Calculated properties

Calculations on B1 O9 W1 Y3 in P6$_{3}$, hexagonal with r2SCAN yield an E$_{coh}$ with spin-orbit coupling of 7.01 eV/atom.